Computed values

the reactant complex of the gas-phase protolysis Ru(EtCp)(dmpd) + HCl → Ru(dmpd)Cl + EtCpH (singlet; EtCpH: 1-ethylcyclopentadiene, dmpd: 2,4-dimethylpentadienyl) was studied in ωB97X-D3(BJ), where its r(Ru–C) of the scissile bond equals 2.18 angstrom, its Mayer bond order (MBO) of the Ru–C bond cleaved during the reaction equals 2.24, its r(H–Cl) of the scissile bond equals 1.31 angstrom, its Mayer bond order (MBO) of the H–Cl bond cleaved during the reaction equals 0.86, its Ru-Cl internuclear distance for the bond formed in going from reactants to products equals 3.83 angstrom and its Mayer bond order of the Ru–Cl bond formed in the reaction equals 0.04.
Within ωB97X-D3(BJ), the product complex of the gas-phase silylation Ru(EtCp)(dmpd) + SiH4 → Ru(SiH3)(dmpd) + EtCpH (singlet; EtCpH: 1-ethylcyclopentadiene, dmpd: 2,4-dimethylpentadienyl) is found to have a r(Ru–C) of the scissile bond of 2.13 angstrom, a Mayer bond order (MBO) of the Ru–C bond cleaved during the reaction of 2.25, a r(H–Si) of the scissile bond of 2.57 angstrom, a Mayer bond order (MBO) of the H–Si bond cleaved during the reaction of 0.00, a Ru-Si internuclear distance for the bond formed in going from reactants to products of 2.37 angstrom and a Mayer bond order of the Ru–Si bond formed in the reaction of 0.84.
Within ωB97X-D3(BJ), the transition state of the gas-phase reaction Ru(C2H5)Cp(CO)2 + Si(NH2)4 → Ru(NHSi(NH2)3)(C2H5)(CO)2 + CpH (singlet path; second reactant: a molecular model of an amino group; surface modeled: silicon nitride) (remark: another of the model's groups binds in the highest saddle, which may lie too low) is found to have a r_Ru–C (breaking bond) of 2.65 angstrom, a Mayer bond order of the breaking Ru–C bond of 0.50, a r_H–N (breaking bond) of 1.44 angstrom, a Mayer bond order of the breaking H–N bond of 0.28, a r(Ru–N) for the bond being formed of 2.12 angstrom and a MBO(Ru···N) for the bond being formed of 0.48.
Within ωB97X-D3(BJ), the gas-phase ligand exchange Ru(C2H5)Cp(CO)2 + Al(CH3)2Cl → RuCpCl(CO)2 + Al(C2H5)(CH3)2 is found to have a reacting Ru-C bond length in reactant 1 of 2.13 angstrom, a Mayer bond order (MBO) of the reactive Ru–C bond in the first reactant of 0.91, a net charge on the Ru atom in reactant 1 by Hirshfeld partitioning of 0.33 e, a length of the aluminum–chlorine bond that reacts in the second reactant of 2.11 angstrom, a Mayer's bond order for the reacting aluminum-chlorine bond in the second-listed reactant of 1.14 and a Hirshfeld charge on Al in the second reactant of 0.58 e.
Within ωB97X-D3(BJ), the reactant complex of the gas-phase ligand exchange Ru(C2H5)Cp(CO)2 + Al(CH3)2Cl → RuCpCl(CO)2 + Al(C2H5)(CH3)2 (spin-zero state) is found to have a r(Ru–C) of the scissile bond of 2.14 angstrom, a Mayer bond order (MBO) of the Ru–C bond cleaved during the reaction of 0.89, a r(Al–Cl) of the scissile bond of 2.16 angstrom, a Mayer bond order (MBO) of the Al–Cl bond cleaved during the reaction of 1.00, a Ru-Cl internuclear distance for the bond formed in going from reactants to products of 4.28 angstrom and a Mayer bond order of the Ru–Cl bond formed in the reaction of 0.00.
Within ωB97X-D3(BJ), the transition state of the gas-phase ligand exchange Ru(EtCp)(dmpd) + Al(CH3)3 → Ru(EtCp)(CH3) + Al(dmpd)(CH3)2 (singlet path, step 1 of 2; dmpd: 2,4-dimethylpentadienyl) is found to have a r(Ru–C) of the scissile bond of 2.16 angstrom, a Mayer bond order (MBO) of the Ru–C bond cleaved during the reaction of 1.83, a r(Al–C) of the scissile bond of 1.98 angstrom, a Mayer bond order (MBO) of the Al–C bond cleaved during the reaction of 1.03, a Ru-C internuclear distance for the bond formed in going from reactants to products of 3.37 angstrom and a Mayer bond order of the Ru–C bond formed in the reaction of 0.04.
Within ωB97X-D3(BJ), the product complex of the gas-phase ligand exchange Ru(C2H5)Cp(CO)2 + AlCl3 → RuCpCl(CO)2 + Al(C2H5)Cl2 (spin-zero state) is found to have a r(Ru–C) of the scissile bond of 5.46 angstrom, a Mayer bond order (MBO) of the Ru–C bond cleaved during the reaction of 0.00, a r(Al–Cl) of the scissile bond of 2.29 angstrom, a Mayer bond order (MBO) of the Al–Cl bond cleaved during the reaction of 0.63, a Ru-Cl internuclear distance for the bond formed in going from reactants to products of 2.42 angstrom and a Mayer bond order of the Ru–Cl bond formed in the reaction of 0.65.
the gas-phase ligand exchange Ru(CH3)Cp(CO)2 + SiH2Cl2 → RuCpCl(CO)2 + SiH2ClCH3 was studied in ωB97X-D3(BJ), where its reacting Ru-C bond length in reactant 1 equals 2.12 angstrom, its Mayer bond order (MBO) of the reactive Ru–C bond in the first reactant equals 0.94, its net charge on the Ru atom in reactant 1 by Hirshfeld partitioning equals 0.33 e, its length of the silicon–chlorine bond that reacts in the second reactant equals 2.04 angstrom, its Mayer's bond order for the reacting silicon-chlorine bond in the second-listed reactant equals 1.18 and its Hirshfeld charge on Si in the second reactant equals 0.35 e.
Within ωB97X-D3(BJ), the gas-phase ligand exchange Ru(C2H5)Cp(CO)2 + Si2H6 → RuHCp(CO)2 + CH3CH2SiH2SiH3 is found to have a reacting Ru-C bond length in reactant 1 of 2.13 angstrom, a Mayer bond order (MBO) of the reactive Ru–C bond in the first reactant of 0.91, a net charge on the Ru atom in reactant 1 by Hirshfeld partitioning of 0.33 e, a length of the silicon–hydrogen bond that reacts in the second reactant of 1.49 angstrom, a Mayer's bond order for the reacting silicon-hydrogen bond in the second-listed reactant of 0.95 and a partial atomic charge (Hirshfeld) on the reacting silicon of the second reactant of 0.2 e.
Within ωB97X-D3(BJ), the gas-phase protolysis Ru(CH3)Cp(CO)2 + HCl → RuCpCl(CO)2 + CH4 is found to have a reacting Ru-C bond length in reactant 1 of 2.12 angstrom, a Mayer bond order (MBO) of the reactive Ru–C bond in the first reactant of 0.94, a net charge on the Ru atom in reactant 1 by Hirshfeld partitioning of 0.33 e, a length of the hydrogen–chlorine bond that reacts in the second reactant of 1.28 angstrom and a Mayer's bond order for the reacting hydrogen-chlorine bond in the second-listed reactant of 0.99.
Within ωB97X-D3(BJ), the transition state of the gas-phase reaction Ru(EtCp)(dmpd) + SiH(NH2)3 → RuH(dmpd) + Si(NH2)3(cyclo[C(CH2CH3)CHCHCHCH]) (singlet path; second reactant: a molecular model of a hydride on nitride; surface modeled: silicon nitride; dmpd: 2,4-dimethylpentadienyl) (remark: another of the model's groups binds in the highest saddle, which may lie too low) is found to have a r_Ru–C (breaking bond) of 2.34 angstrom, a Mayer bond order of the breaking Ru–C bond of 0.67, a r_Si–H (breaking bond) of 1.65 angstrom, a Mayer bond order of the breaking Si–H bond of 0.52, a r(Ru–H) for the bond being formed of 1.71 angstrom and a MBO(Ru···H) for the bond being formed of 0.41.
the gas-phase ligand exchange RuCp2 + AlH3 → RuHCp + AlH2Cp was studied in ωB97X-D3(BJ), where its reacting Ru-C bond length in reactant 1 equals 2.17 angstrom, its Mayer bond order (MBO) of the reactive Ru–C bond in the first reactant equals 2.44, its net charge on the Ru atom in reactant 1 by Hirshfeld partitioning equals 0.30 e, its length of the aluminum–hydrogen bond that reacts in the second reactant equals 1.59 angstrom, its Mayer's bond order for the reacting aluminum-hydrogen bond in the second-listed reactant equals 0.95 and its Hirshfeld charge on Al in the second reactant equals 0.49 e.
the gas-phase reaction RuCp2 + Si(NH2)4 → Ru(NH2)Cp + Si(NH2)3(cyclo[CHCHCHCHCH]) (second reactant: a molecular model of an amino group; surface modeled: silicon nitride) was studied in ωB97X-D3(BJ), where its reacting Ru-C bond length in reactant 1 equals 2.17 angstrom, its Mayer bond order (MBO) of the reactive Ru–C bond in the first reactant equals 2.44, its net charge on the Ru atom in reactant 1 by Hirshfeld partitioning equals 0.30 e, its length of the silicon–nitrogen bond that reacts in the second reactant equals 1.72 angstrom, its Mayer's bond order for the reacting silicon-nitrogen bond in the second-listed reactant equals 1.18 and its Hirshfeld charge on Si in the second reactant equals 0.46 e.
the gas-phase silylation Ru(C2H5)Cp(CO)2 + SiH4 → Ru(SiH3)Cp(CO)2 + C2H6 was studied in ωB97X-D3(BJ), where its reacting Ru-C bond length in reactant 1 equals 2.13 angstrom, its Mayer bond order (MBO) of the reactive Ru–C bond in the first reactant equals 0.91, its net charge on the Ru atom in reactant 1 by Hirshfeld partitioning equals 0.33 e, its length of the hydrogen–silicon bond that reacts in the second reactant equals 1.48 angstrom and its Mayer's bond order for the reacting hydrogen-silicon bond in the second-listed reactant equals 0.96.
gaseous Ru(CO)4(PF3) was studied in PBE0-D3(BJ), where its r(Ru-C) between the central atom and the ligand equals 1.939 angstrom, its r(Ru-P) between the central atom and the ligand equals 2.235 angstrom, its q(Ru) of the central atom, IAO equals 0.34 e and its central-atom Ru charge from Bader charge analysis equals 0.55 e.
the gas-phase reaction Ru(C2H5)Cp(CO)2 + Si(OH)(NH2)3 → Ru(OSi(NH2)3)Cp(CO)2 + C2H6 (second reactant: a molecular model of a silanol on nitride; surface modeled: silicon nitride) was studied in ωB97X-D3(BJ), where its reacting Ru-C bond length in reactant 1 equals 2.13 angstrom, its Mayer bond order (MBO) of the reactive Ru–C bond in the first reactant equals 0.91, its net charge on the Ru atom in reactant 1 by Hirshfeld partitioning equals 0.33 e, its length of the hydrogen–oxygen bond that reacts in the second reactant equals 0.96 angstrom and its Mayer's bond order for the reacting hydrogen-oxygen bond in the second-listed reactant equals 0.94.